Calculated properties

| Formula | Space group | System | Functional | Remark | Total net spin on carbon atoms [electrons] | Total net spin on fluorine atoms [electrons] | Total net spin on silicon atoms [electrons] | Total net spin on vanadium atoms [electrons] |
|---|---|---|---|---|---|---|---|---|
| 4H-silicon carbide | P6_3mc, #186 | vanadium atom occupying a silicon lattice site complexed with a fluorine atom occupying a carbon lattice site, 4H polytype, charge +1, spin 3/2, on the hexagonal site of C and the quasi-cubic site of Si, about C1 symmetry | r²SCAN on HSE06 geometries | this charge is never the stable one; a state with opposed spins is lower; the ground state is unsure | 0.20 | 0.15 | 0.69 | 1.96 |